[HSE06 hybrid DFT] monoclinic Mg2Cd2Hg2TeS5 [C2], +3% [010] uniaxial strain: a = 5.897 angstrom, b lattice parameter = 18.18 angstrom, c-axis length = 5.896 angstrom, density ρ = 5.056 g cm⁻³, mean nearest-neighbor separation = 2.537 angstrom, shortest Cd–X distance (X in the first shell) = 2.537 angstrom
[DFT (PBEsol)] rhombohedral AlSiP [R3m]: formation energy per atom = -0.33 eV atom⁻¹
[DFT (PBEsol)] Li2ThGeSe4 [P2/m]: cell volume per atom = 22.7 A^3/atom
[WC] tetragonal B3As2Sb [I-4m2], +6.75% shear deformation between [001] and [110]: calculated bandgap energy = 0.24 eV
[r2SCAN meta-GGA] B8 barium monoxide: cell volume per atom = 20.5 A^3/atom
[PET-OMat-S (machine-learned potential)] tetragonal ScYN2 [P4mm]: cell volume per atom = 13.2 A^3/atom
[DFT (PBEsol)] rhombohedral Sc2AsS [R-3m]: Debye characteristic temperature from elastic data = 475.6 K
[HSE06 hybrid DFT] tetragonal Ag2ZnZrTe4 [I-4]: cell volume per atom = 32.6 A^3/atom